Simulation summary

a-In–Ga–Zn–O with cation ratio In:Ga:Zn = 2:1:1, O atom (bonded to 3 In and 1 Zn; 3.86 Å from the defect) at an O vacancy holding two H (charge +2; as one H on metal and a hydroxyl; the missing O was bonded to 4 In; nearest metals In at 2.0 Å, In at 2.3 Å, In at 2.4 Å, In at 2.7 Å and In at 3.6 Å) / r²SCAN (remark: such values missed their lab check; a learned potential made the glass) / NQCC C_Q for ¹⁷O: -2.06 MHz / electric field gradient asymmetry parameter: 0.66
low-density a-InGaZnO₄ (ρ = 4.75 g/cm³), O atom (bonded to 1 In and 2 Ga; 2.92 Å from the defect) at an O vacancy (charge 0; the missing O was bonded to 3 In; nearest metals In at 1.8 Å, In at 1.9 Å, In at 2.3 Å, Ga at 3.2 Å and Zn at 3.6 Å) / r²SCAN (remark: such values missed their lab check; a learned potential made the glass) / NQCC C_Q for ¹⁷O: 6.05 MHz / electric field gradient asymmetry parameter: 0.06
amorphous In-Ga-Zn oxide (In:Ga:Zn = 5:1:6), O atom (bonded to 1 In and 3 Zn; 3.37 Å from the defect) at interstitial H (charge -1; as a hydroxyl; nearest metals In at 2.6 Å, In at 2.7 Å, In at 2.7 Å, Zn at 2.8 Å and Ga at 2.9 Å) / HSE06 on r2SCAN geometries (remark: such values missed their lab check; a learned potential made the glass; metals trap two of the electrons, and in HSE06 such forms are almost never as stable as charge +1; includes a lasting rearrangement of the glass) / NQCC C_Q for ¹⁷O: -1.58 MHz
a-In–Ga–Zn–O with cation ratio In:Ga:Zn = 3:1:2, O atom (bonded to 2 In and 2 Zn at 1.98 to 2.17 Å), pristine, quenched model 3 / HSE06 on r2SCAN geometries (remark: such values missed their lab check; a learned potential made the glass) / NQCC C_Q for ¹⁷O: -2.88 MHz
amorphous In-Ga-Zn oxide (In:Ga:Zn = 4:1:1), O atom (bonded to 1 In, 1 Ga and 2 Zn; to 1 In, 1 Ga and 1 Zn without the defect; 3.55 Å from the defect) at an O vacancy holding one H (charge -1; as H on metal; the missing O was bonded to 2 In and 1 Ga; nearest metals In at 1.7 Å, In at 1.8 Å, In at 2.1 Å, In at 3.0 Å and In at 3.6 Å) / HSE06 on r2SCAN geometries (remark: such values missed their lab check; a learned potential made the glass; it may ionize in a larger cell; metals trap two of the electrons, and in HSE06 such forms are almost never as stable as charge +1) / NQCC C_Q for ¹⁷O: 2.69 MHz
amorphous In-Ga-O with In:Ga = 1:1, O atom (bonded to 1 In and 2 Ga; 3.70 Å from the defect) at interstitial H (charge -1; as H on metal; nearest metals Ga at 1.6 Å, In at 1.9 Å, Ga at 2.7 Å, In at 2.9 Å and Ga at 3.0 Å) / r²SCAN (remark: such values missed their lab check; a learned potential made the glass; usually not the lowest form at this charge) / NQCC C_Q for ¹⁷O: 3.80 MHz / electric field gradient asymmetry parameter: 0.63
amorphous In-Ga-Zn oxide (In:Ga:Zn = 2:1:3), O atom (bonded to 4 In at 2.09 to 2.52 Å), defect-free, quenched sample 1 / HSE06 on r2SCAN geometries (remark: such values missed their lab check; a learned potential made the glass) / NQCC C_Q for ¹⁷O: 1.83 MHz
a-In–Ga–Zn–O with cation ratio In:Ga:Zn = 1:3:6, O atom (bonded to 2 In and 2 Zn at 1.94 to 2.21 Å), pristine, quenched model 1 / HSE06 on r2SCAN geometries (remark: such values missed their lab check; a learned potential made the glass; the sign means little, as η is near 1) / NQCC C_Q for ¹⁷O: -1.51 MHz